Computed values

Within HSE06 hybrid DFT, a defect pair of a vacancy on the nitrogen sublattice and manganese substituting for gallium in alpha-gallium nitride (charge 0, spin 5/2, about Cs symmetry, nucleus: Ga with 4 N at 1.94 to 1.97 Å, 5.13 Å from the atom with the most spin) is found to have a nuclear quadrupole coupling constant (NQCC) of gallium-69 of 6.86 MHz, an EFG asymmetry parameter η of 0.04, a net spin within the atom's Voronoi cell of 0.004 electrons, a Ns↑ − Ns↓ in the atom's PAW sphere of 0.001 electrons and a p-orbital spin population in the atom's PAW sphere of 0.003 electrons.
A defect pair of silicon substituting for gallium and magnesium substituting for gallium in beta-gallium oxide (charge +1, spin 1/2, on the Ga site with 4 O at a mean 1.84 Å and the Ga site with 6 O at a mean 2.00 Å, about C1 symmetry, nucleus: Ga with 4 O at 1.82 to 1.86 Å, 3.27 Å from the atom with the most spin) was studied in DD-PBE0 on HSE06 geometries, where its nuclear quadrupole coupling constant (NQCC) of gallium-69 equals -23.4 MHz and its net spin within the atom's Voronoi cell equals -0.001 electrons.
Within PBEsol on HSE06 geometries, a defect pair of oxygen substituting for carbon and gallium substituting for silicon in 4H-silicon carbide (4H polytype, charge 0, spin 1/2, on the hexagonal site of Si and the quasi-cubic site of C, about C1 symmetry, nucleus: Ga with 3 C at 1.96 Å and 1 O at 2.15 Å, part of the defect, 3.37 Å from the atom with the most spin) is found to have a nuclear quadrupole coupling constant (NQCC) of gallium-69 of 81.0 MHz and a net spin within the atom's Voronoi cell of 0.040 electrons.
Within PBEsol on HSE06 geometries, a defect pair of titanium substituting for hafnium and gallium substituting for hafnium in HfZrO4 (HZO) in Pc, #7 (polar orthorhombic phase, Hf and Zr in alternate (001) planes, charge 0, spin 1/2, about C1 symmetry, nucleus: Ga with 4 O at 1.90 to 1.97 Å, part of the defect, 2.81 Å from the atom with the most spin) (remark: a lower, rearranged state exists) is found to have a nuclear quadrupole coupling constant (NQCC) of gallium-69 of 22.0 MHz and a net spin within the atom's Voronoi cell of 0.000 electrons.
Tungsten substituting for indium in InGaZnO4 (IGZO) in P2/m, #10 (Ga and Zn ordered in rows, charge +1, spin 1, on the In site with 6 O at a mean 2.19 Å, about C2h symmetry, nucleus: Ga with 5 O at 1.86 to 2.16 Å, 3.61 Å from the atom with the most spin, mean of 2 alike) was studied in r²SCAN on HSE06 geometries (remark: sensitive to the k-mesh), where its nuclear quadrupole coupling constant (NQCC) of gallium-69 equals 15.7 MHz and its net spin within the atom's Voronoi cell equals 0.002 electrons.
Within DD-PBE0 on HSE06 geometries, a defect pair of gallium substituting for zirconium and fluorine substituting for oxygen in baddeleyite (zirconia) (charge -1, spin 1/2, on the O site with 3 Zr at a mean 2.09 Å, about C1 symmetry, nucleus: Ga with 3 O at 1.92 to 2.07 Å, part of the defect and with the most spin) (remark: this charge is never the stable one) is found to have a nuclear quadrupole coupling constant (NQCC) of gallium-69 of -22.3 MHz and a net spin within the atom's Voronoi cell of 0.482 electrons.
A defect pair of a vacancy on the oxygen sublattice and gallium substituting for aluminum in sapphire (alumina) (charge +1, spin 1/2, about C1 symmetry, nucleus: Ga with 5 O at 1.90 to 2.06 Å, part of the defect and with the most spin) was studied in DD-PBE0 on HSE06 geometries (remark: this charge is never the stable one), where its nuclear quadrupole coupling constant (NQCC) of gallium-69 equals 20.3 MHz and its net spin within the atom's Voronoi cell equals 0.328 electrons.